Computed values

Si dangling bond (backed by two Si and one Ge) with added NH2 near the interface of SiO2 on Si0.5Ge0.5(001) strained to Si, z = 0.8 Å into Si<sub>0.5</sub>Ge<sub>0.5</sub>, with z = 0 at interface 2 by HISS (remark: one site in one model; the site was built around H, so may be tight; a lower structure may be missing; its depth differs with its charge; not checked against measurements) → binding energy of NH<sub>2</sub> at the defect relative to a free NH<sub>2</sub> radical (positive if bound), same charge 0 before and after 3.52 eV, binding energy (positive if bound) relative to a free NH<sub>2</sub> radical, Fermi level at the VBM of Si<sub>0.5</sub>Ge<sub>0.5</sub> 3.52 eV, binding energy relative to an isolated NH<sub>2</sub> radical (positive if bound), E<sub>F</sub> at the middle of the Si<sub>0.5</sub>Ge<sub>0.5</sub> gap 3.52 eV, NH<sub>2</sub> dissociation energy to the free NH<sub>2</sub> radical, Fermi level at the conduction-band edge of Si<sub>0.5</sub>Ge<sub>0.5</sub> 3.26 eV